Computed values

orthorhombic MgCa<sub>2</sub>Te<sub>2</sub>S in Immm, No. 71 by SevenNet-l3i5 (machine-learned potential) (remark: doubtful: the cell and its end members may not have kept one structure) → formation energy referenced to the Immm phases of Ca<sub>2</sub>MgS<sub>3</sub> and Ca<sub>2</sub>MgTe<sub>3</sub> 30.76 meV/atom
monoclinic Mg<sub>2</sub>Ca<sub>4</sub>Te<sub>5</sub>S in C2/m, No. 12 by HSE06 (remark: doubtful: the cell and its end members may not have kept one structure) → formation energy referenced to the Immm phases of Ca<sub>2</sub>MgS<sub>3</sub> and Ca<sub>2</sub>MgTe<sub>3</sub> 30.14 meV/atom